DFT results

Ca1 Sr5 Zn6 (space group Cmmm); PET-MAD-S 1.6 (machine-learned potential); ΔEf: -0.19 eV atom⁻¹
La4PtSeS2 (space group P2/m), neutral S vacancy (site 2 of 2), 32-atom cell; r2SCAN; density of states N(E) averaged over approximately EF ± 0.4 eV: 0.749 states/eV per atom
Mg1 Nb2 O8 Zr1 (space group P2), neutral O vacancy defect (site 3 of 4), 48-atom simulation cell; HSE06; theoretical widest DOS gap near the Fermi level EF: 3.226 eV; theoretical energy gap between occupied and unoccupied states: 1.358 eV; maximum atom-resolved spin moment: 0.495 μB
Au2 Ga1 Mn1(110) surface (space group Fm-3m), 4.5 Å thick film; HSE06 (remark: doubtful: it includes the strain energy of another functional's geometry); surface energy γ: 0.68 J m⁻²
Co1 Ru1 Si2 (space group P2_1); PBEsol; cell length a: 4.561 Å; unit-cell edge length b: 4.560 Å; lattice constant c: 4.567 Å; calculated density: 7.559 g/cc; ⟨dNN⟩: 2.324 Å; interaxial angle β in the conventional cell: 90.20 °
Ge4 Ni1 Pt4 Ru1 (space group Amm2), neutral C at an interstitial site, 30-atom simulation cell; HISS; density of states N(E) averaged over approximately EF ± 0.4 eV: 0.333 states/eV per atom
Au1 Cs1 Se3(001) surface (space group C2/c), 7.1 Å thick film; BLYP; theoretical minimum vertical band gap: 1.723 eV
Ti1 W7 (space group P4/mmm), neutral Ti vacancy defect, supercell of 32 atoms, under titanium-rich conditions; PBEsol; defect formation enthalpy ΔHf: 4.60 eV
tungsten diarsenide (space group C2/m), substitutional Zn impurity at the W site, substituted fraction x = 1/12; LDA; density of states N(E) averaged over approximately EF ± 0.4 eV: 0.406 states/eV per atom
ordered Cd0.75Zn0.25S0.75Te0.25(010) surface (space group Cm), 8.3 Å thick film; LDA; EA: 4.17 eV
potassium tetrafluoropalladate(II) (space group P4/mmm); HSE06; theoretical energy gap between occupied and unoccupied states: 3.521 eV
Cd1 Cu2 S1 Se3 Sn1 (space group Cm), substitutional Bi impurity at the Se site (site 2 of 2), substituted fraction x = 1/12; HSE06; theoretical energy gap between occupied and unoccupied states: 0.000 eV